DFT results

Ba1 Bi1 K3 Te1 (No. 187) / a learned potential, quasi-harmonic to first order, on a structure that the potential relaxed and DFT didn't / orientationally averaged coefficient of linear thermal expansion α at 300 K from a machine-learned interatomic potential: 37.8 ppm/°C / average Grüneisen parameter at 300 K from a machine-learning potential: 1.92 / MLIP-predicted isochoric thermal pressure coefficient at 300 K: 2.07 MPa/K / αa(300 K) from a machine-learned interatomic potential: 24.3 ppm/°C / MLIP-predicted axial thermal expansion coefficient αb at 300 K: 24.3 ppm/°C / axial thermal expansivity (1/c)(dc/dT) at 300 K from an ML potential: 64.7 ppm/°C
Lu3Nb2C5 (R-3m) / a learned potential, quasi-harmonic to first order, on a structure that the potential relaxed and DFT didn't / orientationally averaged coefficient of linear thermal expansion α at 300 K from a machine-learned interatomic potential: 8.1 ppm/°C / average coefficient of linear thermal expansion between 300 and 1000 K from a machine-learned interatomic potential: 9.1 ppm/°C / average Grüneisen parameter at 300 K from a machine-learning potential: 1.97 / MLIP-predicted isochoric thermal pressure coefficient at 300 K: 4.97 MPa/K / αa(300 K) from a machine-learned interatomic potential: 8.3 ppm/°C / MLIP-predicted axial thermal expansion coefficient αb at 300 K: 8.3 ppm/°C
C2 Lu1 V1 (No. 194) / a learned potential, quasi-harmonic to first order, on a structure that the potential relaxed and DFT didn't / orientationally averaged coefficient of linear thermal expansion α at 300 K from a machine-learned interatomic potential: 5.8 ppm/°C / average coefficient of linear thermal expansion between 300 and 1000 K from a machine-learned interatomic potential: 7.1 ppm/°C / average Grüneisen parameter at 300 K from a machine-learning potential: 1.32 / MLIP-predicted isochoric thermal pressure coefficient at 300 K: 3.49 MPa/K / αa(300 K) from a machine-learned interatomic potential: 5.9 ppm/°C / MLIP-predicted axial thermal expansion coefficient αb at 300 K: 5.9 ppm/°C
Cu6 Mg1 Pr2 (No. 12) / a learned potential, quasi-harmonic to first order, on a structure that the potential relaxed and DFT didn't / orientationally averaged coefficient of linear thermal expansion α at 300 K from a machine-learned interatomic potential: 17.8 ppm/°C / average coefficient of linear thermal expansion between 300 and 1000 K from a machine-learned interatomic potential: 18.3 ppm/°C / average Grüneisen parameter at 300 K from a machine-learning potential: 1.78 / MLIP-predicted isochoric thermal pressure coefficient at 300 K: 4.17 MPa/K
K2 Lu3 Na7 O21 Si6 (No. 176) / a learned potential, quasi-harmonic to first order, on a structure that the potential relaxed and DFT didn't / orientationally averaged coefficient of linear thermal expansion α at 300 K from a machine-learned interatomic potential: 8.3 ppm/°C / average coefficient of linear thermal expansion between 300 and 1000 K from a machine-learned interatomic potential: 9.7 ppm/°C / average Grüneisen parameter at 300 K from a machine-learning potential: 1.00 / MLIP-predicted isochoric thermal pressure coefficient at 300 K: 2.21 MPa/K / αa(300 K) from a machine-learned interatomic potential: 8.5 ppm/°C / MLIP-predicted axial thermal expansion coefficient αb at 300 K: 8.5 ppm/°C
NiSi2P3 (Imm2) / a learned potential, quasi-harmonic to first order, on a structure that the potential relaxed and DFT didn't / orientationally averaged coefficient of linear thermal expansion α at 300 K from a machine-learned interatomic potential: 2.8 ppm/°C / average coefficient of linear thermal expansion between 300 and 1000 K from a machine-learned interatomic potential: 3.9 ppm/°C / average Grüneisen parameter at 300 K from a machine-learning potential: 0.49 / MLIP-predicted isochoric thermal pressure coefficient at 300 K: 0.97 MPa/K / αa(300 K) from a machine-learned interatomic potential: 2.1 ppm/°C / MLIP-predicted axial thermal expansion coefficient αb at 300 K: 1.8 ppm/°C
B10 Co3 Nb5 (No. 12) / a learned potential, quasi-harmonic to first order, on a structure that the potential relaxed and DFT didn't / orientationally averaged coefficient of linear thermal expansion α at 300 K from a machine-learned interatomic potential: 5.6 ppm/°C / average coefficient of linear thermal expansion between 300 and 1000 K from a machine-learned interatomic potential: 7.1 ppm/°C / average Grüneisen parameter at 300 K from a machine-learning potential: 1.57 / MLIP-predicted isochoric thermal pressure coefficient at 300 K: 4.75 MPa/K
Ga3 Pd5 (No. 65) / a learned potential, quasi-harmonic to first order, on a structure that the potential relaxed and DFT didn't / orientationally averaged coefficient of linear thermal expansion α at 300 K from a machine-learned interatomic potential: 14.3 ppm/°C / average Grüneisen parameter at 300 K from a machine-learning potential: 2.63 / MLIP-predicted isochoric thermal pressure coefficient at 300 K: 7.26 MPa/K / αa(300 K) from a machine-learned interatomic potential: 21.0 ppm/°C / MLIP-predicted axial thermal expansion coefficient αb at 300 K: 6.1 ppm/°C / axial thermal expansivity (1/c)(dc/dT) at 300 K from an ML potential: 15.9 ppm/°C
MgZn2 (P6/mmm) / a learned potential, quasi-harmonic to first order, on a structure that the potential relaxed and DFT didn't / orientationally averaged coefficient of linear thermal expansion α at 300 K from a machine-learned interatomic potential: 24.8 ppm/°C / average Grüneisen parameter at 300 K from a machine-learning potential: 1.76 / MLIP-predicted isochoric thermal pressure coefficient at 300 K: 4.11 MPa/K / αa(300 K) from a machine-learned interatomic potential: 16.4 ppm/°C / MLIP-predicted axial thermal expansion coefficient αb at 300 K: 16.4 ppm/°C / axial thermal expansivity (1/c)(dc/dT) at 300 K from an ML potential: 41.6 ppm/°C
Ca1 N2 Sn1 (No. 33) / a learned potential, quasi-harmonic to first order, on a structure that the potential relaxed and DFT didn't / orientationally averaged coefficient of linear thermal expansion α at 300 K from a machine-learned interatomic potential: 4.4 ppm/°C / average coefficient of linear thermal expansion between 300 and 1000 K from a machine-learned interatomic potential: 5.8 ppm/°C / average Grüneisen parameter at 300 K from a machine-learning potential: 0.58 / MLIP-predicted isochoric thermal pressure coefficient at 300 K: 1.13 MPa/K / αa(300 K) from a machine-learned interatomic potential: -0.6 ppm/°C / MLIP-predicted axial thermal expansion coefficient αb at 300 K: 7.1 ppm/°C
In1 Li3 (No. 225) / a learned potential, quasi-harmonic to first order, on a structure that the potential relaxed and DFT didn't / orientationally averaged coefficient of linear thermal expansion α at 300 K from a machine-learned interatomic potential: 31.8 ppm/°C / average Grüneisen parameter at 300 K from a machine-learning potential: 1.13 / MLIP-predicted isochoric thermal pressure coefficient at 300 K: 2.29 MPa/K / αa(300 K) from a machine-learned interatomic potential: 31.8 ppm/°C / MLIP-predicted axial thermal expansion coefficient αb at 300 K: 31.8 ppm/°C / axial thermal expansivity (1/c)(dc/dT) at 300 K from an ML potential: 31.8 ppm/°C
half-Heusler ZrPtSn / PET-OMAD, quasi-harmonic to first order (on a structure that the potential relaxed and DFT didn't) / orientationally averaged coefficient of linear thermal expansion α at 300 K from a machine-learned interatomic potential: 8.0 ppm/°C / average coefficient of linear thermal expansion between 300 and 1000 K from a machine-learned interatomic potential: 8.3 ppm/°C / average Grüneisen parameter at 300 K from a machine-learning potential: 1.73 / αa(300 K) from a machine-learned interatomic potential: 8.0 ppm/°C / MLIP-predicted axial thermal expansion coefficient αb at 300 K: 8.0 ppm/°C / axial thermal expansivity (1/c)(dc/dT) at 300 K from an ML potential: 8.0 ppm/°C
LaRhGeSi (Cmcm) / PET-OMat, quasi-harmonic to first order (on a structure that the potential relaxed and DFT didn't) / orientationally averaged coefficient of linear thermal expansion α at 300 K from a machine-learned interatomic potential: 10.1 ppm/°C / average Grüneisen parameter at 300 K from a machine-learning potential: 1.49 / αa(300 K) from a machine-learned interatomic potential: 20.9 ppm/°C / MLIP-predicted axial thermal expansion coefficient αb at 300 K: 1.7 ppm/°C / axial thermal expansivity (1/c)(dc/dT) at 300 K from an ML potential: 7.6 ppm/°C
As1 Dy2 Si2 (No. 194) / PET-OMat, quasi-harmonic to first order (on a structure that the potential relaxed and DFT didn't) / orientationally averaged coefficient of linear thermal expansion α at 300 K from a machine-learned interatomic potential: 13.4 ppm/°C / average coefficient of linear thermal expansion between 300 and 1000 K from a machine-learned interatomic potential: 14.1 ppm/°C / average Grüneisen parameter at 300 K from a machine-learning potential: 1.82 / αa(300 K) from a machine-learned interatomic potential: 14.0 ppm/°C / MLIP-predicted axial thermal expansion coefficient αb at 300 K: 14.0 ppm/°C / axial thermal expansivity (1/c)(dc/dT) at 300 K from an ML potential: 12.3 ppm/°C
Na7 Pt3 (No. 186) / a learned potential, quasi-harmonic to first order, on a structure that the potential relaxed and DFT didn't / orientationally averaged coefficient of linear thermal expansion α at 300 K from a machine-learned interatomic potential: 25.9 ppm/°C / average Grüneisen parameter at 300 K from a machine-learning potential: 0.93 / MLIP-predicted isochoric thermal pressure coefficient at 300 K: 1.54 MPa/K / αa(300 K) from a machine-learned interatomic potential: 29.7 ppm/°C / MLIP-predicted axial thermal expansion coefficient αb at 300 K: 29.7 ppm/°C / axial thermal expansivity (1/c)(dc/dT) at 300 K from an ML potential: 18.4 ppm/°C
Cu1 Li2 Mg5 (No. 123) / a learned potential, quasi-harmonic to first order, on a structure that the potential relaxed and DFT didn't / orientationally averaged coefficient of linear thermal expansion α at 300 K from a machine-learned interatomic potential: 22.0 ppm/°C / average Grüneisen parameter at 300 K from a machine-learning potential: 1.20 / MLIP-predicted isochoric thermal pressure coefficient at 300 K: 2.36 MPa/K / αa(300 K) from a machine-learned interatomic potential: 16.9 ppm/°C / MLIP-predicted axial thermal expansion coefficient αb at 300 K: 16.9 ppm/°C / axial thermal expansivity (1/c)(dc/dT) at 300 K from an ML potential: 32.3 ppm/°C
As1 Zr1 (No. 194) / a learned potential, quasi-harmonic to first order, on a structure that the potential relaxed and DFT didn't / orientationally averaged coefficient of linear thermal expansion α at 300 K from a machine-learned interatomic potential: 7.7 ppm/°C / average coefficient of linear thermal expansion between 300 and 1000 K from a machine-learned interatomic potential: 8.1 ppm/°C / average Grüneisen parameter at 300 K from a machine-learning potential: 1.57 / MLIP-predicted isochoric thermal pressure coefficient at 300 K: 3.02 MPa/K / αa(300 K) from a machine-learned interatomic potential: 7.9 ppm/°C / MLIP-predicted axial thermal expansion coefficient αb at 300 K: 7.9 ppm/°C
Ag2 Ba1 Cu2 S3 (No. 63) / a learned potential, quasi-harmonic to first order, on a structure that the potential relaxed and DFT didn't / orientationally averaged coefficient of linear thermal expansion α at 300 K from a machine-learned interatomic potential: 19.8 ppm/°C / average Grüneisen parameter at 300 K from a machine-learning potential: 1.72 / MLIP-predicted isochoric thermal pressure coefficient at 300 K: 3.43 MPa/K / αa(300 K) from a machine-learned interatomic potential: 11.7 ppm/°C / MLIP-predicted axial thermal expansion coefficient αb at 300 K: 26.6 ppm/°C / axial thermal expansivity (1/c)(dc/dT) at 300 K from an ML potential: 20.9 ppm/°C
LuNiCd7 (Cmcm) / a learned potential, quasi-harmonic to first order, on a structure that the potential relaxed and DFT didn't / orientationally averaged coefficient of linear thermal expansion α at 300 K from a machine-learned interatomic potential: 21.7 ppm/°C / average Grüneisen parameter at 300 K from a machine-learning potential: 2.27 / MLIP-predicted isochoric thermal pressure coefficient at 300 K: 4.61 MPa/K / αa(300 K) from a machine-learned interatomic potential: 14.0 ppm/°C / MLIP-predicted axial thermal expansion coefficient αb at 300 K: 27.2 ppm/°C / axial thermal expansivity (1/c)(dc/dT) at 300 K from an ML potential: 24.1 ppm/°C
Li1 Lu1 Pd2 (No. 225) / a learned potential, quasi-harmonic to first order, on a structure that the potential relaxed and DFT didn't / orientationally averaged coefficient of linear thermal expansion α at 300 K from a machine-learned interatomic potential: 13.9 ppm/°C / average coefficient of linear thermal expansion between 300 and 1000 K from a machine-learned interatomic potential: 14.5 ppm/°C / average Grüneisen parameter at 300 K from a machine-learning potential: 1.67 / MLIP-predicted isochoric thermal pressure coefficient at 300 K: 3.81 MPa/K / αa(300 K) from a machine-learned interatomic potential: 13.9 ppm/°C / MLIP-predicted axial thermal expansion coefficient αb at 300 K: 13.9 ppm/°C
YSi (Cmcm) / a learned potential, quasi-harmonic to first order, on a structure that the potential relaxed and DFT didn't / orientationally averaged coefficient of linear thermal expansion α at 300 K from a machine-learned interatomic potential: 9.0 ppm/°C / average coefficient of linear thermal expansion between 300 and 1000 K from a machine-learned interatomic potential: 9.7 ppm/°C / average Grüneisen parameter at 300 K from a machine-learning potential: 1.48 / MLIP-predicted isochoric thermal pressure coefficient at 300 K: 2.61 MPa/K / αa(300 K) from a machine-learned interatomic potential: 6.2 ppm/°C / MLIP-predicted axial thermal expansion coefficient αb at 300 K: 9.9 ppm/°C
C1 Hf1 Ti2 (No. 65) / PET-MAD, quasi-harmonic to first order (on a structure that the potential relaxed and DFT didn't) / orientationally averaged coefficient of linear thermal expansion α at 300 K from a machine-learned interatomic potential: 6.3 ppm/°C / average coefficient of linear thermal expansion between 300 and 1000 K from a machine-learned interatomic potential: 7.2 ppm/°C / average Grüneisen parameter at 300 K from a machine-learning potential: 1.14 / αa(300 K) from a machine-learned interatomic potential: 1.2 ppm/°C / MLIP-predicted axial thermal expansion coefficient αb at 300 K: 10.5 ppm/°C / axial thermal expansivity (1/c)(dc/dT) at 300 K from an ML potential: 7.3 ppm/°C
Ge4 La2 Rh3 (No. 63) / a learned potential, quasi-harmonic to first order, on a structure that the potential relaxed and DFT didn't / orientationally averaged coefficient of linear thermal expansion α at 300 K from a machine-learned interatomic potential: 9.1 ppm/°C / average coefficient of linear thermal expansion between 300 and 1000 K from a machine-learned interatomic potential: 9.5 ppm/°C / average Grüneisen parameter at 300 K from a machine-learning potential: 1.68 / MLIP-predicted isochoric thermal pressure coefficient at 300 K: 3.45 MPa/K / αa(300 K) from a machine-learned interatomic potential: 11.7 ppm/°C / MLIP-predicted axial thermal expansion coefficient αb at 300 K: 5.7 ppm/°C
ThAlGeSi (Cmcm) / PET-OMat, quasi-harmonic to first order (on a structure that the potential relaxed and DFT didn't) / orientationally averaged coefficient of linear thermal expansion α at 300 K from a machine-learned interatomic potential: 10.2 ppm/°C / average Grüneisen parameter at 300 K from a machine-learning potential: 1.34 / αa(300 K) from a machine-learned interatomic potential: 20.8 ppm/°C / MLIP-predicted axial thermal expansion coefficient αb at 300 K: 8.2 ppm/°C / axial thermal expansivity (1/c)(dc/dT) at 300 K from an ML potential: 1.5 ppm/°C